When Ir5Pd [No. 123] is calculated with HISS (remark: without LO-TO splitting), the ω_max(Γ) is 208 cm^-1.
We ran HSEsol on LaPt2Ga2 [No. 129] (remark: without LO-TO splitting) and found that its ω_max(Γ) is 235 cm^-1.
When Hf3FeCo2 [No. 164] is calculated with MACE-MPA-0 (machine-learned potential) (remark: without LO-TO splitting), the ω_max(Γ) is 166 cm^-1.
When RbICl2 [P63/mmc] is calculated with SOGGA11 (remark: without LO-TO splitting), the ω_max(Γ) is 287 cm^-1.
When C14H12Ag2F6N4S4 [P-1] is calculated with rVV10 (remark: without LO-TO splitting), the ω_max(Γ) is 3322 cm^-1.
We ran SevenNet-0 (machine-learned potential) on CoNiW2P4 [No. 164] (remark: without LO-TO splitting) and found that its ω_max(Γ) is 338 cm^-1.
When Ca2Au6In [No. 225] is calculated with PET-MAD-S 1.6 (machine-learned potential) (remark: without LO-TO splitting), the ω_max(Γ) is 189 cm^-1.
When LaPdPtGe2 [No. 119] is calculated with MACE-MPA-0 (machine-learned potential) (remark: without LO-TO splitting), the ω_max(Γ) is 182 cm^-1.